DFT results

We ran the study of a defect (r2SCAN, against HSE06's band edges, with one trapped carrier's self-interaction removed) on a H interstitial defect in SrGeO3 in P-1 and found that its defect formation energy for a midgap Fermi level, minimized over the allowed atomic chemical potentials is 0.03 eV.

When interstitial Au in Zn4Ga3Al5O16 in P1 is calculated with the study of a defect (r2SCAN, against HSE06's band edges), the defect formation energy for a midgap Fermi level, minimized over the allowed atomic chemical potentials is 5.38 eV and the E_f(Au_i) at EF = E_VBM + Eg/2 with μ_Au at its elemental value is 5.38 eV.

We ran the study of a defect (r2SCAN, against HSE06's band edges, with one trapped carrier's self-interaction removed) on Sb on Te's site in Rb3TlCu2Nb2O2Te6 in P21 and found that its defect formation energy for a midgap Fermi level, minimized over the allowed atomic chemical potentials is 1.34 eV.

We ran the study of a defect (r2SCAN, against HSE06's band edges) on a H interstitial defect in BaLuAgSe3 in Cmcm and found that its defect formation energy for a midgap Fermi level, minimized over the allowed atomic chemical potentials is 1.94 eV and its formation energy of interstitial H⁺ with the Fermi level at the valence band maximum is 0.89 eV.

We ran the study of a defect (r2SCAN, against HSE06's band edges) on a H interstitial defect in Sr3O2(SO4) in Cmc21 and found that its defect formation energy for a midgap Fermi level, minimized over the allowed atomic chemical potentials is 0.43 eV.

We ran the study of a defect (r2SCAN, against HSE06's band edges) on Ga on Ge's site in GePoO4 in I41/amd and found that its defect formation energy for a midgap Fermi level, minimized over the allowed atomic chemical potentials is -0.07 eV.

When a H interstitial defect in YCu2ScTeSe3 in P63mc is calculated with the study of a defect (r2SCAN, against HSE06's band edges), the defect formation energy for a midgap Fermi level, minimized over the allowed atomic chemical potentials is 1.41 eV.

We ran the study of a defect (r2SCAN, against HSE06's band edges) on a H interstitial defect in ordered Hf0.5Ti0.5O2 in P-1 and found that its defect formation energy for a midgap Fermi level, minimized over the allowed atomic chemical potentials is 0.22 eV.

We ran the study of a defect (r2SCAN, against HSE06's band edges, with one trapped carrier's self-interaction removed) on Si on the P site in ordered Ga0.25Al0.75P in P3m1 and found that its defect formation energy for a midgap Fermi level, minimized over the allowed atomic chemical potentials is 1.21 eV.

We ran the study of a defect (r2SCAN+rVV10, against HSE06's band edges, with one trapped carrier's self-interaction removed) on Li on the Be site in CdBeS2 in I-42d and found that its defect formation energy for a midgap Fermi level, minimized over the allowed atomic chemical potentials is 0.10 eV.

We ran the study of a defect (r2SCAN, against HSE06's band edges) on interstitial H in CuAlGeSiP4 in I-4 and found that its defect formation energy for a midgap Fermi level, minimized over the allowed atomic chemical potentials is 1.67 eV.

When Sb on the Te site in ordered SiTe1.25Se0.75 in P21/c is calculated with the study of a defect (r2SCAN+rVV10, against HSE06's band edges), the defect formation energy for a midgap Fermi level, minimized over the allowed atomic chemical potentials is 1.56 eV.